Simulation summary

orthorhombic sodium metaniobate (NaNbO3) in Amm2, -1% uniaxial strain along [010] by PBEsol → maximum first-shell bond length around niobium 2.104 Å, average Poisson strain 0.291 %
R-niobia, +0.5% uniaxial strain along [010] by PBEsol → maximum first-shell bond length around niobium 2.181 Å, average Poisson strain -0.151 %
orthorhombic NbTaCs2O6 in Pmm2, -1.2% biaxial strain in the (001) plane by r²SCAN → maximum first-shell bond length around niobium 1.972 Å, perpendicular strain ε⊥ along the (001) normal 1.707 %
VNbO4 in Cmmm, +0.5% biaxial strain in the (100) plane by PBE → maximum first-shell bond length around niobium 2.018 Å, perpendicular strain ε⊥ along the (100) normal -0.171 %
Nb8AsP7 in C2, +1.5% biaxial strain in the (001) plane by PBE → maximum first-shell bond length around niobium 2.615 Å, perpendicular strain ε⊥ along the (001) normal -0.625 %
Ta2NbSi6 in C222, +0.8% biaxial strain in the (001) plane by PBE → maximum first-shell bond length around niobium 2.864 Å, perpendicular strain ε⊥ along the (001) normal -0.266 %
monoclinic Ti3NbO8 in C2/m, -1.2% biaxial strain in the (100) plane by r²SCAN → maximum first-shell bond length around niobium 2.004 Å, perpendicular strain ε⊥ along the (100) normal 1.485 %
orthorhombic NbCr3Ta2C6 in Pmmm by PBEsol → maximum first-shell bond length around niobium 2.169 Å
TaNbMo2Ir4Si4 in Pm, -1.6% biaxial strain in the (001) plane by PBEsol → maximum first-shell bond length around niobium 3.323 Å, perpendicular strain ε⊥ along the (001) normal 1.328 %
orthorhombic NbTa3C4 in Cmmm by PBE → maximum first-shell bond length around niobium 2.251 Å
TaNb5As2P4 in Imm2, +1% biaxial strain in the (001) plane by PBEsol → maximum first-shell bond length around niobium 2.604 Å, perpendicular strain ε⊥ along the (001) normal -0.941 %
Ta5Nb in P2/m, +0.5% biaxial strain in the (001) plane by r²SCAN → maximum first-shell bond length around niobium 2.879 Å, perpendicular strain ε⊥ along the (001) normal -0.542 %